[r2SCAN] tetragonal Br4Cs2Ge [I4/mmm]: mean atomic volume = 39.2 A^3/atom
[r2SCAN] orthorhombic CaCuLaS3 [Pmmn]: mean atomic volume = 22.0 A^3/atom